RPBE//rev-vdW-DF2 gives AlH2(Me-amd)(ads) on Cu(111) (Me-amd: N,N'-dimethylacetamidinate) (remark: the same calculation in rev-vdW-DF2 missed its lab check; some starts fell apart, so it may be short-lived) a surface binding energy of the adsorbate, E_b (negative if bound) of 0.45 eV and a formation energy referenced to solid Al and gas-phase CH4, NH3 and H2 of 5.43 eV.

HSE06 predicts that the vacancy-silicon pair (V_Al–Si_Al) in wurtzite AlN (charge 0, spin 1, about C1 symmetry, nucleus: Al with 4 N at 1.87 to 1.89 Å, 3.79 Å from the atom with the most spin, mean of 2 alike) (remark: the isotropic part lacks core polarization) has an aluminum-27 A-tensor principal value closest to zero of -12.8 MHz, a ²⁷Al principal hyperfine constant A_ii (middle in magnitude) of -14.4 MHz and a largest-magnitude principal component of A(²⁷Al) of -14.6 MHz.